Formula, Symmetry, Case, Method, Remark, Result
4H-SiC, P6_3mc, "complex formed by substitutional B on the Si site and a H interstitial defect, 4H polytype, charge 0, C3v symmetry", PBEsol at r2SCAN's lattice, -, "bond length H-C (at the defect, 96-site cell, one k-point) 1.104 Å; bond length B-H (at the defect, 96-site cell, one k-point) 1.543 Å"
isolated Ru adatom on Mo(110) whose top layer contains W at a fraction of 1/4, -, -, DFT (PBEsol), the same calculation in r2SCAN+rVV10 missed its lab check on metal adatoms; the added element's arrangement is assumed, adsorption energy from the free atom (negative if bound) -7.353 eV
Ru2Al3, I4/mmm, 0.2 at.% excess Ru, r2SCAN + transition-state theory with r2SCAN vibrations, this method missed its lab check on diffusion in compounds; uses lower magnetic states in which it wasn't relaxed; a lower path may exist, Arrhenius activation energy at 300 °C of the net-transport (not tracer) diffusivity of Ru (in the basal plane) 2.36 eV; log10 of the net-transport (not tracer) diffusivity of Ru in cm²/s at 100 °C (in the basal plane) -35.7; log10 of the net-transport (not tracer) diffusivity of Ru in cm²/s at 300 °C (in the basal plane) -24.5; log10 of the net-transport (not tracer) diffusivity of Ru in cm²/s at 400 °C (in the basal plane) -21.4; prefactor of the net-transport (not tracer) diffusivity of Ru (in the basal plane) 0.0002 cm²/s; activation volume of the net-transport (not tracer) diffusivity of Ru (in the basal plane) 0.45 atomic volumes
amorphous ternary oxide containing indium and zinc in a mole ratio of 1 to 1, -, "Zn atom (bonded to 4 O and 1 H; to 4 O without the defect; 1.91 Å from the defect) at an O vacancy holding two H (charge 0; as two H on metals; the missing O was bonded to 2 In and 1 Zn; nearest metals Zn at 1.9 Å, In at 2.0 Å, In at 2.1 Å, In at 3.1 Å and In at 3.4 Å)", r2SCAN meta-GGA, such values missed their lab check; a learned potential made the glass; includes a lasting rearrangement of the glass, quadrupole coupling C_Q of ⁶⁷Zn -14.2 MHz; field-gradient asymmetry η 0.49
"Si(100)-(2×1), with one Cl on each dimer atom", -, "one impact of a neutral 35 eV Ar atom, incident along the normal, on a line that passes 1.91 Å from Si 1.2 Å below the top and 0.14 Å from Si 2.5 Å below the top, slab at 0 K, at the moment of the greatest force on the projectile", r2SCAN meta-GGA, "not checked against measurements; one trajectory, not a mean", potential energy (relative to the slab at rest and the projectile far away) 18.18 eV
Pt substituting for one Cu atom at a depth of 3.6 Å in Cu(100), -, -, BEEF-vdW on rescaled rev-vdW-DF2 geometries, the same calculation in rev-vdW-DF2 missed its lab check on pure metals, "substitution energy (Pt taken from solid Pt, Cu returned to solid Cu) -0.58 eV; segregation energy (from the like site 5.4 Å deep, negative if this site is favored) 0.01 eV"
amorphous InGaZnO4 of low density (5.24 g/cm³), -, "O atom (neighbours Zn at 1.87 Å (which has 3 O), Zn at 1.98 Å (4 O), Zn at 2.08 Å (4 O), In at 2.20 Å (3 O); 2.55 Å from the defect) at an O vacancy (charge 0; the missing O was bonded to 3 In and 1 Zn; nearest metals In at 1.5 Å, In at 2.0 Å, Zn at 2.8 Å, In at 2.8 Å and In at 3.3 Å), 1 eV broadening, energy scale calibrated to ZnO's measured peak", r2SCAN with half a core hole, such values missed their lab check; a learned potential made the glass, peak energy of the O K-edge absorption (5th of 5 peaks) 543.0 eV
amorphous oxide with a metal composition of In:Ga:Zn = 1:1:4, -, "Ga atom (with a share of the trapped electrons; neighbours O at 1.83, 1.90 and 1.95 Å; nearest metal Zn at 2.44 Å; 2.75 Å from the defect) at an O vacancy holding one H (charge -1; as H on metal; the missing O was bonded to 2 Ga and 1 Zn; nearest metals Ga at 1.8 Å, Zn at 1.9 Å, Ga at 2.7 Å, Ga at 3.1 Å and Ga at 3.4 Å)", HSE06 ΔSCF on r2SCAN geometries, "not checked against measurements; a learned potential made the glass; it may ionize in a larger cell; metals trap two of the electrons, and in HSE06 such forms are almost never as stable as charge +1; without the cell's charged background, about 0.2 eV higher per unit of positive charge", core-level Ga 2p binding-energy shift (relative to its element's mean in the defect-free film) -1.14 eV
"hydroxylated monoclinic HfO2(-111), with 2.3 terminal OH and 2.3 bridging OH per nm²", -, "reaction O-MoCl4* + H2O → O-MoCl3(OH)* + HCl (co-reactant's ligand exchange; following O-H* + MoCl5 → O-MoCl4* + HCl; the grafted Mo is bonded to two O of the surface), 1.31 nm² cell", rev-vdW-DF2//r2SCAN+rVV10, r2SCAN+rVV10 missed its lab check on barriers; a higher saddle may lie on the way; the barrier may be largely the molecule's release from another site, activation barrier (from the adsorbed state) 1.90 eV; transition-state energy (relative to the separated reactants) 0.63 eV; reverse barrier (from the adsorbed products) 0.49 eV
gas-phase ligand-exchange reaction NbF5 + BCl3 → NbClF4 + BCl2F, -, -, r2SCAN-D4//ωB97X-D3(BJ), not checked against measurements, "activation enthalpy at 298 K (from separated reactants, singlet path) -3.7 kJ/mol"
amorphous SiO2 with 4.1 OH per nm², -, "C atom (in C2H8NOSi; bonded to 3 H and N; one of 2 alike) of the adsorbed product of the step O-SiH(NMe2)2* + H2O → O-SiH(NMe2)(OH)* + HNMe2 (earlier: SiH(NMe2)3 binds at O-H and loses NMe2 as HNMe2), coverage 0.69 per nm²", r2SCAN on r2SCAN+rVV10 geometries, "one small patch, and a learned potential made the glass; the surface is metastable, as it has a lower form; the product may have lower forms", "Bader charge of C (ground state) 0.51 e; Bader charge of C (with the core hole, counting its charge) -0.73 e; adsorbate's gain of Bader electrons with the core hole (which overstates the charge transfer) 0.05"
gaseous TiCp2(OiPr)2, -, -, PBE0-D3(BJ), -, dipole moment 0.56 D; HOMO energy -6.11 eV; computed HOMO-LUMO gap 5.25 eV; zero-point energy 962.5 kJ/mol; standard entropy at 298 K 603 J/(mol K); harmonic wavenumber of the strongest infrared band 822 cm-1